Simulation summary

Ag<sub>2</sub>HgSiOTe<sub>3</sub> (Cm, no. 8) / HSE / calculated band gap 1.1 eV
ZrNb<sub>5</sub>Ir<sub>2</sub> (P-4m2, no. 115) / HSE12s / calculated band gap 0.0 eV
gadolinium oxychloride (GdOCl) (P4/nmm, no. 129), (1 0 0) surface, 7.8 Å thick layer / GGA-PBEsol / calculated band gap 2.9 eV
SrMn<sub>2</sub>F<sub>6</sub> (10-11) surface (P-31m, no. 162), 7.0 Å thick layer / GGA-PBEsol / calculated band gap 2.0 eV
ScCuOS (1 0 1) surface (P4/nmm, no. 129), 6.6 Å thick layer / HSE (remark: doubtful: the cells may differ in a second way, such as a distortion that only some of them made, so their differences needn't come from the stated change) / calculated band gap 2.1 eV
ordered Mg<sub>2</sub>In<sub>2.5</sub>Ga<sub>0.5</sub> (1 0 1) surface (P4/mmm, no. 123), 12.8 Å thick layer / HSE12s / calculated band gap 0.0 eV
InAl5As6 (C2) / GGA-PBEsol / calculated band gap 1.4 eV
La<sub>3</sub>GaO (0 1 0) surface (C2/m, no. 12), 8.7 Å thick layer / HISS / calculated band gap 0.0 eV
Zr4RuAlC2 (P-6m2), (11-20) surface, 6.5 Å film / HSE / calculated band gap 0.0 eV
RhPtNiGa (1 1 0) surface (F-43m, no. 216), 4.2 Å thick layer / N12 / calculated band gap 0.0 eV
CaMnIrGe<sub>2</sub> (1 0 0) surface (I-4m2, no. 119), 6.0 Å thick layer / HISS / calculated band gap 0.0 eV
Cd2HgZn2Se5 (R3m), (11-20) surface, 6.3 Å film / HISS / calculated band gap 2.6 eV
Rb<sub>2</sub>CaCl<sub>2</sub>I<sub>2</sub> (1 0 0) surface (I4/mmm, no. 139), 10.6 Å thick layer / HSEsol / calculated band gap 4.8 eV
FeCo<sub>8</sub>Ni<sub>3</sub> (P-31m, no. 162) / r²SCAN / calculated band gap 0.0 eV
MgCd4S2Te3 (R3m), (11-20) surface, 8.8 Å film / r²SCAN / calculated band gap 1.9 eV
AgCu<sub>6</sub> (1 0 0) surface (Immm, no. 71), 3.9 Å thick layer / HSE / calculated band gap 0.0 eV
RuRh<sub>3</sub> (1 1 0) surface (P4/mmm, no. 123), 7.5 Å thick layer / r²SCAN / calculated band gap 0.0 eV
ordered K<sub>1.5</sub>Na<sub>1.5</sub>Bi (11-20) surface (P3m1, no. 156), 14.1 Å thick layer / r²SCAN / calculated band gap 0.3 eV
In<sub>8</sub>Se, (100) surface slab, ≈11 Å thick, In → Ga substitution at the outermost In sites / HSE / calculated band gap 0.0 eV
BaSrZnSeO<sub>6</sub> (F-43m, no. 216) / GGA-PBEsol / calculated band gap 0.0 eV
Hf<sub>2</sub>TiVTe<sub>8</sub> (C2/m, no. 12) / PBEsol+DMFT / calculated band gap 0.0 eV
Ba<sub>3</sub>Zn<sub>4</sub>Ge<sub>2</sub> (0 1 0) surface (C2/m, no. 12), 8.8 Å thick layer / GGA-PBEsol / calculated band gap 0.0 eV
Sc4NiCu2Ga (R-3m) / r²SCAN / calculated band gap 0.0 eV
aluminum chloride (R-3) / HSE06+D3 / calculated band gap 7.0 eV
IrCo<sub>2</sub>Pt (11-20) surface (R-3m, no. 166), 7.9 Å thick layer / HSE / calculated band gap 0.0 eV
MnRhTe (1 1 0) surface (F-43m, no. 216), 6.4 Å thick layer / HSEsol / calculated band gap 0.0 eV
Mg3YCu3 (P63/m), (0001) surface, 10.9 Å film / HISS / calculated band gap 0.0 eV
La2Y3 (R-3m), (0001) surface, 14.5 Å film / HSE / calculated band gap 0.0 eV
HfPtPd<sub>2</sub> (0 0 1) surface (Cmcm, no. 63), 4.6 Å thick layer / r²SCAN / calculated band gap 0.0 eV
TiTaAl<sub>4</sub> (0 1 0) surface (Cmcm, no. 63), 18.2 Å thick layer / HSE / calculated band gap 0.0 eV
Al2SeSTe (Cc, #9) / B1WC / calculated band gap 3.5 eV
GaAl<sub>7</sub>Sb<sub>7</sub>As (Pmm2, no. 25) / r²SCAN / calculated band gap 0.7 eV